InP, N$_{P}$ center, charge-neutral
functional: DFT-PBEsol
isotropic on-site force constant of N: 10.4 eV/Å²

MgO, Ge$_{Mg}$ center, neutral, defect concentration 1 × 10²⁰ cm⁻³
functional: r2SCAN + T-matrix and Boltzmann transport
remark: this method missed its lab check
lattice contribution to the thermal conductivity at 200 K: 59.5 W m-1 K-1
lattice contribution to the thermal conductivity at 400 K: 31.3 W m-1 K-1
lattice contribution to the thermal conductivity at 600 K: 20.8 W m-1 K-1